Calculated properties

RPBE on rescaled rev-vdW-DF2 geometries run on substitutional Ge on one Sc site 2.6 Å below the Sc-terminated ScSi(010) surface, axes c < a < b (remark: the same calculation in rev-vdW-DF2 missed its lab check on pure metals; run without spin, though it may be magnetic; reference state: run without spin, though it may be magnetic) finished: energy of segregation from the corresponding site 4.8 Å deep to this site (negative if favorable) = -0.22 eV
PBEsol on r2SCAN+rVV10 geometries run on a free-standing (010) film of 3 cation layers cut from polar orthorhombic (Pca21) ZrO2, polar axis c, bare (remark: not checked against measurements) finished: E_rel of the parent crystal (reference: bulk monoclinic P21/c) = 52.3 meV per cation
ωB97M-V/SMD//B3LYP-D4 with no outer waters run on [Zr(O₂)(OH)₃(H₂O)]⁻(aq), roughly trigonal prismatic, singlet, ligand bound by 2 O; ligand, in any protonation state: peroxide finished: Zr-O(ligand) bond order (Wiberg) = 0.66, smallest WBI between Zr and coordinated OH⁻ = 0.71, greatest Wiberg bond index from Zr to a hydroxido ligand = 0.72, Zr–OH₂ bond order (Wiberg) = 0.23
RPBE at r2SCAN's lattice run on beta-Si₃N₄ in P6₃/m, point defect Cᵢ, charge -1, Cs symmetry, atom: the defect's C, with 1 N and 3 Si as neighbours finished: ωE (stiffest axis, all other atoms clamped) = 896 cm-1